DFT results

DFT (r2SCAN) predicts that PbBe$_{2}$SiP$_{4}$ (I$\bar{4}$) has a mean atomic volume of 19 A^3/atom.
DFT (r2SCAN) gives Ni4Zn3Ge (I4/mmm) a mean atomic volume of 12 A^3/atom.